| crystal | symmetry | case | theory | remark | result |
|---|---|---|---|---|---|
| In4Bi intermetallic | P-3m1 | - | r²SCAN | - | DOS within ~0.2 eV of EF 0.405 states/eV per atom |
| H6SeSBr2 | R3m | - | rev-vdW-DF2 | - | V/N 16 A^3/atom |
| Sn3Si2GeN8 | Cm | at 2.5 GPa | r²SCAN | - | min. optical phonon freq. at Γ (imag. as negative) 105.8 cm^-1; one-third of the trace of the high-frequency dielectric tensor 6.265; n_avg (long-wavelength limit, mean over directions) 2.503 |
| Nb7Cr intermetallic | I4/mmm | - | r²SCAN | - | DOS within ~0.2 eV of EF 1.295 states/eV per atom; c11 201.6 GPa; c12 201.6 GPa; c13 139.0 GPa; c33 255.4 GPa; c44 3.08 GPa |
| MoRb2OCl5 | I4mm | +2% isotropic strain within the (110) plane | r²SCAN | - | V/N 28 A^3/atom |
| C6H4INO | P21 | - | HSE06+D3 | - | theoretical energy band gap 2.5 eV |
| BaSe2S | P-421m | - | AM05 | doubtful: it includes the strain energy of another functional's geometry | E_f -1.0 eV atom⁻¹ |
| Cr3Ni2 intermetallic | P4/mmm | - | MEAM (force field) | - | V/N 11 A^3/atom |
| zirconium selenide (Zr3Se2) | I4/mmm | under 3 GPa | MS-PBEl | - | DOS within ~0.2 eV of EF 0.390 states/eV per atom |
| palladium gold telluride (Pd2AuTe6) | P-31m | - | r²SCAN | - | DOS within ~0.2 eV of EF 0.503 states/eV per atom |
| Ag4Y4Se3STe4 | Pm | +3.6% shear, axes [001] and [010] | r²SCAN+D3(BJ)-ATM | - | theoretical min. direct gap 1.935 eV |
| Al3In3Se2Te4 | Cm | -0.5% isotropic strain within the (001) plane | HSE06+D3 | - | theoretical min. direct gap 1.932 eV; E(ε) − E(0) 0.242 meV atom⁻¹; mean in-plane stress σ∥ (positive = tensile) -0.234 GPa |